DFT results

Crystal  Space group  Case  Theory  Remark  Result
cubic GeTe  -  -  rev-vdW-DF2  -  calculated Eg (direct) 0.36 eV
double perovskite Ca3TeO6  -  -  Boltzmann equation in r2SCAN  -  wave-like tunneling fraction of the lattice thermal conductivity at 300 K from the Boltzmann transport equation with r2SCAN 15.97 %; ratio of largest to smallest principal lattice thermal conductivity at 300 K from the phonon Boltzmann equation at the r²SCAN level 1.09; lattice thermal conductivity along the least conductive direction at 300 K (r2SCAN) 3.17 W m-1 K-1; average relative linewidth ⟨Γ/ω⟩ at 300 K from the r2SCAN phonon Boltzmann equation 2.94 %; directionally averaged lattice thermal conductivity κL at 300 K from the r2SCAN phonon BTE 3.35 W m-1 K-1
CoTmGe2  Cmcm  -  DFT (r2SCAN)  -  density 9.09 g/cm3; decomposition energy (negative if stable) 34 meV per atom; DOS at EF 0.41 per eV per atom
ScGdO3  P63cm  -  r2SCANh  the magnetic order is undecided  net spin moment 0.47 μB/atom
ZrHfN(10-12) slab  P3m1  -  DFT (r2SCAN)  -  surface energy σ 1.99 J/m^2
CaCu3Sn4O12  Im-3  -  r2SCAN+U  -  calculated band-gap energy 2.21 eV
Co2Sc7Te2  Imm2  -  DFT (r2SCAN)  -  atomic volume 21.3 A^3/atom
BiHg8(1-10) slab  P-1  -  r2SCAN+rVV10  perhaps lowered by a distortion  surface energy σ 0.51 J/m^2
MgCdZn2S4  I-4  (103) surface  DFT (r2SCAN)  -  surface energy σ 0.74 J/m^2
ordered CdTe0.8S0.2  I-4  temperature: 600, bands: hse06, carriers: electrons, doping: 19  AMSET without the carriers' screening of phonons (r2SCAN's bands fitted to HSE06's, with spin-orbit coupling)  -  μe (AMSET, 600 K) 189 cm2/V·s; electron drift mobility along the second-best axis at T = 600 K from AMSET 191 cm2/V·s; ratio of POP to total scattering rate for electrons in the pristine crystal at T = 600 K 97 %; electron POP scattering rate at 600 K (undoped crystal) 72.2 per ps; electron mobility at n = 10¹⁹ cm⁻³ and 600 K (AMSET) 141 cm2/V·s; electrical conductivity at an electron concentration of 10¹⁹ cm⁻³ and 600 K (AMSET) 226 S/cm
SnV3O8  P1  -  r2SCAN+U  -  density 5.34 g/cm3; decomposition energy (negative if stable) 32 meV per atom
Zn4MoHf(110) slab  F-43m  -  DFT (r2SCAN)  -  surface energy σ 1.97 J/m^2